Fe4Co (space group I4/mmm)
functional: vdW-DF-C09
net magnetization: 2.28 μ_B/atom

K3Ta2NbO9 (space group P4/mmm)
functional: PBE0@PBE
calculated lowest direct bandgap: 4.760 eV

Al4P3As (space group Cm)
functional: PET-OMat-S (machine-learned potential)
wavenumber of the lowest-lying optical phonon at the Brillouin zone centre (negative if imaginary): 85.91 cm⁻¹

mercurous tungstate (space group C2/c)
functional: rev-vdW-DF2
formation energy from the elements: -1.46 eV per atom
measured: Hg2WO4 (phase not stated): formation enthalpy = -958 kJ/mol (298 K)

MgZn4O5 (space group C2/m)
functional: DFT-r2SCAN
ε(0): 20.4

CoFeN2 (space group P-4m2), ε_biax = +1.6% in the (001) plane
functional: SCAN
electronic density of states near the Fermi level (within about 0.2 eV): 0.632 states/eV per atom
average vF: 3.235 10⁵ m/s

rhombohedral BTO
functional: DFT-HSE06
calculated band-gap energy: 4.07 eV
measured: BaTiO3 (P4mm): band gap = 3.3 eV (n-type)

SiGe (space group I-4m2), at 2 GPa
functional: DFT-PBEsol
atomic volume: 16.4 Å³ per atom